Simulation summary

DD-PBE0 run on a-In-Ga-Zn-O (In:Ga:Zn = 2:1:1) containing an O_i defect, where, in charge state 0, a peroxide bond joins an O bound to Ga (2.05 Å) and In (2.49, 2.60 Å) with an O bound to In (2.15, 2.21 Å), EF at the conduction band bottom, referenced to half the energy of O2 (remark: a learned potential made the glass; not checked against measurements, and a related check on crystals missed; one site in one model) finished: defect formation energy E^f[X^q] for q = -2 = -1.44 eV
HSE06-D3//r2SCAN+rVV10 run on AlMe2Cl adsorbed on Si(100)-(2×1), with one H on each dimer atom, coverage 0.85 per nm², intact (remark: not checked against measurements; counts from the monomer, though the vapour can be largely dimers) finished: adsorption energy (negative if bound) = -0.74 eV
harmonic transition-state theory on RPBE//rev-vdW-DF2 run on CH2C(O)O* + O* → CHC(O)O* + OH* step on the (110) surface of Mo finished: log₁₀(k1/s⁻¹), forward step, per site with θ = 1 for each adsorbed reactant, T = 200 °C = -3.3, log₁₀(k1/s⁻¹), forward step, per site with θ = 1 for each adsorbed reactant, T = 300 °C = -0.5, log₁₀(k1/s⁻¹), forward step, per site with θ = 1 for each adsorbed reactant, T = 400 °C = 1.5, log10 of the reverse rate constant in s⁻¹ at 300 °C, per site at unit coverages = 7.0
ωB97M-V//ωB97X-D3(BJ) run on gaseous CHBrI, name: bromoiodomethyl radical (remark: not checked against measurements) finished: vertical IP = 8.05 eV, EA_v = 0.82 eV, adiabatic electron affinity (EA_a) = 1.80 eV, anion vertical electron detachment energy (VEDE) = 2.77 eV
r2SCAN ΔSCF on r2SCAN+rVV10 geometries run on bare Rh(111), Nb atom (in Cl4Nb; bonded to 4 Cl, and to 3 Rh of the surface) of reacted NbCl5 (split into Cl4Nb (on Rh) and Cl (on Rh)), coverage 1.01 per nm² (remark: not checked against measurements; other products may be lower; less sure for a transition metal in a compound) finished: Nb 3d5/2 binding energy shift relative to Nb bonded to 5 Cl in gas-phase NbCl5, with the work function of the adsorbate-free surface added = -4.87 eV, initial-state Nb 3d5/2 binding energy shift (vs. Nb bound to 5 Cl in gaseous NbCl5, work function of the adsorbate-free surface added) = -1.67 eV, Nb 3d5/2 binding-energy shift due to final-state effects, relative to niobium bonded to 5 chlorine atoms in gaseous NbCl5, after adding the work function of the surface without adsorbates = -3.20 eV
rev-vdW-DF2 with HSE06 band edges run on hafnium zirconate (P-1), Er_Hf defect, ordered alloy, chemical potentials referenced to the elemental phases (remark: the guest's 4f shell is frozen; not checked against measurements) finished: ΔHf (EF = E_VBM + Eg/2) = 0.94 eV, defect charge state q (EF at midgap) = -1 e
HSE06 on r2SCAN geometries run on amorphous oxide with a metal composition of In:Ga:Zn = 3:2:1, O atom (bonded to 2 In and 1 Ga at 1.94 to 2.07 Å), defect-free, melt-quenched sample 2 (remark: such values missed their lab check; a learned potential made the glass) finished: NQCC C_Q for ¹⁷O = 6.08 MHz
optB88-vdW//r2SCAN+rVV10 run on β-Si3N4(0001) with 6.0 OH and 6.0 NH per nm², carrying the product of Ru(dmbd)(CO)3 → Ru(dmbd)(CO)2* + CO, reaction Ru(dmbd)(CO)2* + H2 → RuH(CO)2(dmbd·H)*, 1.50 nm² of surface per supercell (remark: not checked against measurements; the slab has a lower form) finished: annealed-surface reaction energy, separated reactants to adsorbed products = -0.52 eV